r²SCAN ΔSCF on r²SCAN+rVV10 geometries gives an S atom (bonded to 2 H, and to Hf of the surface; donating an H bond to O) of intact adsorbed H2S on aminated monoclinic HfO₂(001) (bridging NH₂: 3.8 nm⁻², bridging OH: 3.8 nm⁻²) (adsorbed at a surface density of 0.95 × 10¹⁴ per cm²) (remark: its lab check passed, but had no case like this; the surface is metastable, as it has a lower form) a S 2p3/2 binding energy (referenced to the vacuum level of the adsorbate-free surface, calibrated to one measured line) of 168.46 eV. harmonic transition-state theory on r²SCAN+rVV10//rev-vdW-DF2 gives the reaction CCCCC* → CCC* + C2* on Al/Cu-terminated η2-CuAl(001) (axes b < c < a) (remark: the same calculation in rev-vdW-DF2 missed its lab check on barriers; the barrier may be far too high, as the path may not begin at the reactant's lowest pose) a log₁₀ of the forward rate constant k_f (s⁻¹) at 200 °C of -2.6, a log₁₀ of the forward rate constant k_f (s⁻¹) at 300 °C of 0.1, a log₁₀ of the forward rate constant k_f (s⁻¹) at 400 °C of 2.0 and a lg(k_rev/s⁻¹) at 300 °C, site-normalised, unit coverages of 7.6. r²SCAN predicts that the recoil ejection of Br from the surface of hydroxylated α-Al2O3(0001), with 15.3 bridging OH per nm², then modified (OH replaced by Br: 0.7 per nm²) (momentum imparted along the outward normal to the topmost atom, Br, held to the surface by 1 Br-Al bond, 1.37 nm² surface cell at 0 K) (remark: on a coarse k-mesh that may miss the band edges) has a calculated initial band gap of the slab (before the kick) of 5.12 eV. HSE06 gives Be on In's site next to O on P's site in zinc-blende InP (space group F-43m) (in its lowest form at each charge) a thermodynamic transition level ε(+2/0) relative to the valence band maximum at a hydrostatic volumetric strain of -1.5% of 0.128 eV, a thermodynamic transition level ε(+2/0) relative to the valence band maximum at a hydrostatic volumetric strain of +1.5% of 0.437 eV, a charge transition level ε(+2/0) relative to the VBM at -2% biaxial strain in the (001) plane, most favorable defect orientation of 0.083 eV, a charge transition level ε(+2/0) relative to the VBM at +2% biaxial strain in the (001) plane, most favorable defect orientation of 0.382 eV, a defect level E(+2/0) − E_v in the most stable orientation, uniaxially stressed along [110] to -1% strain of 0.185 eV and a defect level E(+2/0) − E_v in the most stable orientation, uniaxially stressed along [110] to +1% strain of 0.290 eV.